[r²SCAN+rVV10] Cs6TcP4 in P63mc: E_f = -0.51 eV per atom
[r²SCAN+rVV10] Y7SbAs5 in Cmcm, 121Sb Mössbauer spectrum: isomer shift at Sb nuclei (InSb standard) = 1.50 mm/s, Sb quadrupole interaction eQV_zz = 4.51 mm/s, zz component of the Sb electric-field-gradient tensor in its principal axis system = -10.3 ×10²¹ V/m², asymmetry parameter η of the Sb EFG tensor = 0.96
[r2SCAN] V2Fe in I4/mmm: V/N = 12.8 Å³ per atom
[r2SCAN] Cd2OSe in I-42d: rate of change of the band gap with pressure = 20.7 meV/GPa, calculated slope of Eg versus the natural logarithm of volume = -1.56 eV, calculated volume deformation potential of the minimum direct band gap = -1.56 eV, bulk modulus B = 75.2 GPa
[r²SCAN+rVV10] magnesium fluorosulfate in P-3: me* (∥ ab) = 0.60 m₀, electron effective mass along [001] = 0.62 m₀
[r2SCAN] IrPt2Cu in R-3m: L* = 88, redness (a*) = 1, color parameter b* = 1, chroma in the CIE L*a*b* colour space = 2
[r2SCAN] Ni5Sn3 in C2/c: E_f = -0.18 eV per atom
[r²SCAN+rVV10] C12H21N2NaS in P-1: rate of change of the band gap with pressure = -60.6 meV/GPa, calculated slope of Eg versus the natural logarithm of volume = 0.69 eV, calculated volume deformation potential of the minimum direct band gap = 0.66 eV, bulk modulus B = 11.5 GPa